Calculated properties

Within r2SCAN, a neutral Fe vacancy in Fe13Ga3 (Amm2) (site 4e at 0.5 0.25 0.28, Fe-rich) is found to have a formation energy of the unrelaxed defect of 1.28 eV and a change in total magnetic moment of -2.7 Bohr magnetons.